DFT results

We ran hybrid DFT (HSE06) on Au on Ge's site in zinc-blende GeSi in F-43m and found that its d_min(Au–Si), q = -2 is 2.34 Å and its Au off-site displacement, q = -2 is 0.05 Å.
When interstitial Au in disilicon dinitride oxide (Si2ON2) in Cmc21 is calculated with DD-RSH-CAM (remark: this charge state isn't settled), the d_min(Au–Si), q = -3 is 2.57 Å.